## Ca₃SbBO₃ (P6₃/mmc, #194)
HSE results
calculated min. direct gap: 3.22 eV

## AgInTe₂ (I-42d, #122)
HSE results
calculated min. direct gap: 0.98 eV
calculated band gap with SOC: 0.75 eV
measured: smallest direct gap = 1.12 eV (300 K, absorption), band gap = 1.0 eV (bulk)